Calculated properties

BH adsorbed on Mo(110) precovered with 8.0 O per nm², 1.12 nm² cell; RPBE//rev-vdW-DF2 (remark: the same calculation in rev-vdW-DF2 missed its lab check on clean surfaces); formation energy with BH<sub>3</sub>(g) and H<sub>2</sub>(g) as reference states: -0.83 eV; change in adsorbate binding energy from the clean surface (positive = weakened, negative = strengthened): 0.53 eV
single Cl-for-O substitution in an amorphous oxide with cation composition In:Ga:Zn = 4:2:3, at an O site originally bonded to In at 2.10 Å, In at 2.11 Å, In at 2.18 Å, Fermi level at the conduction band minimum, against ½Cl2 and ½O2; HSE06 hybrid DFT (remark: a learned potential made the glass; not checked against measurements; one site in one model; may include the glass's own relaxation); charged-state formation energy (q = +1): 0.88 eV
interstitial H near the interface of Hf0.5Zr0.5O2/SiO2 on Si(001), 1.6 Å into the amorphous SiO2 from interface 1, the upper (001) face of Si against SiO2, bonded to 1 Si at charge +1, bonded to 1 Si at charge -1, Fermi level at the VBM of Si, against H2 molecules; HISS (remark: one site in one model; not converged with the cell's size; its depth differs with its charge; not checked against measurements); ΔH<sub>f</sub> (q = -1): 2.10 eV
interstitial O in a-InGaZnO<sub>4</sub> at a reduced density of 4.75 g/cm³, at a site where it rests at charge 0 as a peroxide ion, with O bonded to Zn at 1.92 Å, In at 2.20 Å, and O bonded to In at 2.14 Å, In at 2.31 Å, Fermi level at the conduction band minimum, against ½O2; HSE06 (relaxed in HSE06) (remark: a learned potential made the glass; not checked against measurements, and a related check on crystals missed; one site in one model; includes a lasting rearrangement of the glass); charged-state formation energy (q = 0): 0.72 eV; charged-state formation energy (q = -1): 0.41 eV
interstitial C near the interfaces of SiO<sub>2</sub> on 4H-SiC(0001) and (000-1), 3.3 Å into the amorphous SiO2 from interface 1, the Si face, (0001), of 4H-SiC against SiO2, bonded to 1 O + 1 Si at charge +2, bonded to 1 O + 2 Si at charge -2, Fermi level at the VBM of 4H-SiC, against graphite; HSE06 hybrid DFT (remark: one site in one model; includes a wider rearrangement of the stack; not checked against measurements); ΔH<sub>f</sub> (q = +2): 3.82 eV; ΔH<sub>f</sub> (q = 0): 4.64 eV; ΔH<sub>f</sub> (q = -1): 7.35 eV; ΔH<sub>f</sub> (q = -2): 11.37 eV
cyclo[CH2CH2CH2CH2CH2CH] adsorbed on Al-terminated γ-TiAl(110); optB88-vdW//rev-vdW-DF2 (remark: the same calculation in rev-vdW-DF2 missed its lab check); formation energy with CH<sub>4</sub>(g) and H<sub>2</sub>(g) as reference states: 4.12 eV
single N-for-O substitution in an amorphous oxide with cation composition In:Ga:Zn = 2:3:1, at an O site originally bonded to Ga at 1.98 Å, In at 2.14 Å, In at 2.20 Å, In at 2.28 Å, Fermi level at the conduction band minimum, against ½N2 and ½O2; HSE06 (relaxed in HSE06) (remark: a learned potential made the glass; not checked against measurements, and a related check on crystals missed; one site in one model); charged-state formation energy (q = +1): 5.27 eV; charged-state formation energy (q = 0): 5.02 eV; charged-state formation energy (q = -1): 3.53 eV
O_i in a-In-Ga-Zn-O (In:Ga:Zn = 10:1:1), at a site where it rests at charge 0 as a peroxide ion, with O bonded to Ga at 1.87 Å, In at 2.24 Å, and O bonded to In at 2.21 Å, In at 2.30 Å, Fermi level at the conduction band minimum, against ½O2; DD-PBE0 (remark: a learned potential made the glass; not checked against measurements, and a related check on crystals missed; one site in one model); charged-state formation energy (q = 0): 0.89 eV; charged-state formation energy (q = -2): -0.32 eV
self-trapped-hole peroxide state (q = +2) in a-In-Ga-Zn-O with In:Ga:Zn = 1:1:2, on atoms within a few Å of an O site at the top of the valence band, originally bonded to Zn at 1.82 Å, Zn at 1.91 Å, In at 2.14 Å, Fermi level at the conduction band minimum, against the perfect film; HISS (remark: a learned potential made the glass; not checked against measurements, and a related check on crystals missed; one site in one model); charged-state formation energy (q = +2): 4.55 eV
CH2CH2CH2C adsorbed on Ir(211); rev-vdW-DF2 (remark: this method missed its lab check); formation energy with CH<sub>4</sub>(g) and H<sub>2</sub>(g) as reference states: 1.90 eV
adsorbed CH<sub>3</sub>CHC(O)CHCHC on Rh(211); optB88-vdW//rev-vdW-DF2 (remark: the same calculation in rev-vdW-DF2 missed its lab check); energy of formation from CH<sub>4</sub>(g), H<sub>2</sub>O(g) and H<sub>2</sub>(g): 5.03 eV
interstitial oxygen in amorphous indium gallium oxide (In:Ga = 1:2), at a site where it rests at charge 0 as a peroxide ion, with O bonded to Ga at 1.82 Å, and O bonded to Ga at 1.81 Å, Ga at 2.22 Å, Fermi level at the conduction band minimum, against ½O2; r2SCAN meta-GGA (remark: a learned potential made the glass; not checked against measurements, and a related check on crystals missed; a single hole may be bound too weakly; one site in one model; includes a lasting rearrangement of the glass; a lower form of another sort isn't counted; the holes would rather be in the valence band); charged-state formation energy (q = -1): 0.24 eV
self-trapped holes (a peroxide at charge +2) in amorphous In-Ga oxide (In:Ga = 3:1), on atoms within a few Å of an O site at the top of the valence band, originally bonded to Ga at 1.90 Å, In at 2.13 Å, In at 2.18 Å, Fermi level at the conduction band minimum, against the perfect film; DD-PBE0 (remark: a learned potential made the glass; not checked against measurements, and a related check on crystals missed; one site in one model; includes a lasting rearrangement of the glass); charged-state formation energy (q = +2): 2.88 eV
Al(EtCp)(CH3) adsorbed on Al/Co-terminated CoAl(110); RPBE//rev-vdW-DF2 (remark: the same calculation in rev-vdW-DF2 missed its lab check); reaction energy of formation from solid aluminum, gaseous CH<sub>4</sub> and gaseous H<sub>2</sub>: 7.62 eV
Mo(HF)(NH)(ads) on β-Mo<sub>2</sub>N(001) (Mo/N-term.); RPBE//rev-vdW-DF2 (remark: the same calculation in rev-vdW-DF2 missed its lab check; some starts fell apart, so it may be short-lived); formation energy taking Mo(s), HF(g), NH<sub>3</sub>(g) and H<sub>2</sub>(g) as the reference states: 1.25 eV
CH3N(CH2)CHCH(CH3)O adsorbed on Si-terminated NiSi2(111); rev-vdW-DF2 (remark: this method missed its lab check); formation energy relative to CH<sub>4</sub>(g), NH<sub>3</sub>(g), H<sub>2</sub>O(g) and H<sub>2</sub>(g): 3.55 eV
interstitial H atom in the vicinity of the a-HfO<sub>2</sub>/a-In<sub>3</sub>GaZn<sub>2</sub>O<sub>8</sub> interface, 3.6 Å into the amorphous In3GaZn2O8 from interface 2, bonded to 1 O at charge +1, bonded to 1 Ga + 1 In at charge -1, Fermi level at the VBM of amorphous In3GaZn2O8, against H2 molecules; HSE06 hybrid DFT (remark: one site in one model; not checked against measurements); ΔH<sub>f</sub> (q = +1): -2.78 eV
Al(CH3CH(CH2)CH3) adsorbed on Al/Ir-terminated IrAl(110); RPBE//rev-vdW-DF2 (remark: the same calculation in rev-vdW-DF2 missed its lab check); reaction energy of formation from solid aluminum, gaseous CH<sub>4</sub> and gaseous H<sub>2</sub>: 1.55 eV
interstitial O in amorphous In-Ga-Zn oxide (In:Ga:Zn = 1:4:1), at a site where it rests at charge 0 as a peroxide ion, with O bonded to Ga at 1.91 Å, Zn at 1.94 Å, and O bonded to Ga at 1.86 Å, In at 2.26 Å, Fermi level at the conduction band minimum, against ½O2; HSE06 (relaxed in HSE06) (remark: a learned potential made the glass; not checked against measurements, and a related check on crystals missed; one site in one model; includes a lasting rearrangement of the glass); charged-state formation energy (q = 0): 1.00 eV
Sc(CH3NCH2) adsorbed on Al/Sc-terminated Al3Sc(111); r²SCAN+rVV10//rev-vdW-DF2 (remark: the same calculation in rev-vdW-DF2 missed its lab check); formation energy taking Sc(s), CH<sub>4</sub>(g), NH<sub>3</sub>(g) and H<sub>2</sub>(g) as the reference states: 1.24 eV
Ta(N(CH<sub>3</sub>)<sub>2</sub>)3/Al<sub>3</sub>Ta(110) (Al-terminated); rev-vdW-DF2 (remark: this method missed its lab check); formation energy taking Ta(s), CH<sub>4</sub>(g), NH<sub>3</sub>(g) and H<sub>2</sub>(g) as the reference states: 3.48 eV
TiHCl(ads) on TiN(100) with N/Ti termination; RPBE//rev-vdW-DF2 (remark: the same calculation in rev-vdW-DF2 missed its lab check); ΔE<sub>f</sub> vs. Ti(s) and HCl(g): -1.06 eV
RuO(Me-amd) on Ru(0001), Me-amd: N,N'-dimethylacetamidinate; RPBE//rev-vdW-DF2 (remark: the same calculation in rev-vdW-DF2 missed its lab check); E<sub>f</sub> [Ru(s)/CH<sub>4</sub>(g)/NH<sub>3</sub>(g)/H<sub>2</sub>O(g)/H<sub>2</sub>(g) references]: 6.48 eV
Al(CH3)3Br adsorbed on Al-terminated Al3Ti(110); r²SCAN+rVV10//rev-vdW-DF2 (remark: the same calculation in rev-vdW-DF2 missed its lab check); formation energy taking Al(s), HBr(g), CH<sub>4</sub>(g) and H<sub>2</sub>(g) as the reference states: -0.07 eV
atomic Cu adsorbed on Al-terminated θ-CuAl2(001) precovered with 4.1 CH3 per nm², 1.46 nm² cell; RPBE//rev-vdW-DF2 (remark: the same calculation in rev-vdW-DF2 missed its lab check on clean surfaces; the surface itself rearranges; an adsorbed atom has sunk below the surface); formation energy with solid elemental Cu as reference: -0.20 eV; change in adsorbate binding energy from the clean surface (positive = weakened, negative = strengthened): -0.52 eV
self-trapped-hole peroxide state (q = +2) in a-In-Ga-Zn-O with In:Ga:Zn = 1:1:4, on atoms within a few Å of an O site at the top of the valence band, originally bonded to Zn at 1.90 Å, Zn at 2.00 Å, Zn at 2.04 Å, Zn at 2.05 Å, Fermi level at the conduction band minimum, against the perfect film; DD-PBE0 (remark: a learned potential made the glass; not checked against measurements, and a related check on crystals missed; one site in one model; includes a lasting rearrangement of the glass); charged-state formation energy (q = +2): 4.02 eV
TaSi<sub>2</sub> [P6<sub>2</sub>22], neutral V<sub>Si</sub> defect; optB86b-vdW on r²SCAN geometries (remark: not checked against measurements); formation energy referenced to bulk Si: 1.97 eV
cyclo-CCCHCHCH/NiAl(110) (Al/Ni termination); optB88-vdW//rev-vdW-DF2 (remark: the same calculation in rev-vdW-DF2 missed its lab check); formation energy with CH<sub>4</sub>(g) and H<sub>2</sub>(g) as reference states: 6.41 eV
Pt(MeCp)(CH3)2 adsorbed on Si-terminated PtSi(011) (axes b < a < c); r²SCAN+rVV10//rev-vdW-DF2 (remark: the same calculation in rev-vdW-DF2 missed its lab check); reaction energy of formation from solid platinum, gaseous CH<sub>4</sub> and gaseous H<sub>2</sub>: 7.02 eV
substitutional chlorine impurity (Cl_O) in an amorphous oxide of Ga and Zn in the atomic ratio 1:2, at an O site originally bonded to Ga at 1.89 Å, Zn at 1.96 Å, Zn at 2.01 Å, Zn at 2.02 Å, Fermi level at the conduction band minimum, against ½Cl2 and ½O2; r2SCAN meta-GGA (remark: a learned potential made the glass; not checked against measurements; one site in one model; in a larger cell the conduction band may take its electrons; the ion has left its site, so it's more like an interstitial near a neutral vacancy; includes a lasting rearrangement of the glass); charged-state formation energy (q = -1): 2.60 eV
an O vacancy near the interface of HfO2/SiO2 on Si(110), 2.2 Å into the amorphous SiO2 from interface 2, the first interface of SiO2 with HfO2, at a site bonded to 1 Hf + 1 Si, Fermi level at the VBM of Si, against O2 molecules; HSE06 hybrid DFT (remark: one site in one model; not checked against measurements); ΔH<sub>f</sub> (q = +2): 7.60 eV; ΔH<sub>f</sub> (q = +1): 6.64 eV; ΔH<sub>f</sub> (q = 0): 6.02 eV
N vacancy in the near-interface region of a SiO<sub>2</sub>/Si<sub>3</sub>N<sub>4</sub> heterostructure, 6.2 Å into the amorphous Si3N4 from interface 2, at a site bonded to 3 Si, Fermi level at the VBM of amorphous Si3N4, against N2 molecules; r2SCAN meta-GGA (remark: one site in one model; not converged with the cell's size; not checked against measurements); ΔH<sub>f</sub> (q = -4): 14.97 eV